crystal  case  method  remark  shift of the top interface's electron barrier from the unmodified interface's [eV]
a shorted capacitor of polar (Pca21) Hf0.5Zr0.5O2 (001) between Ti-ended TiN(111) electrodes  8 cation planes thick, ordered alloy, rock-salt TiN strained to fit the film, abrupt single-domain model, polarization counted from cubic fluorite, with Mo in place of the metal of the electrode's first plane at its top interface, polarized toward the top interface  r2SCAN+rVV10  not checked against measurements; the reference film became distorted at an interface  1.56
ferroelectric Pca2_1 Hf₀.₅Zr₀.₅O₂(111) film sandwiched between Ru(0001) electrodes under short-circuit conditions  thickness 6 cation planes, ordered alloy, hcp Ru electrodes strained onto the film, abrupt single-domain, P with respect to cubic fluorite, top interface with its first electrode layer replaced by Ta, P directed away from the top  TASK on r2SCAN+rVV10 geometries  not checked against measurements; an electrode reconstructed  -0.60
ferroelectric Pca2_1 Hf₀.₅Zr₀.₅O₂(001) film sandwiched between Mo(110) electrodes under short-circuit conditions  film of 8 cation layers, cation-ordered alloy, lattice-matched bcc Mo, sharp interfaces and one domain, cubic fluorite as the P = 0 reference, first metal plane of the top electrode made of W, P down, away from the top interface  r2SCAN+rVV10  not checked against measurements  -0.05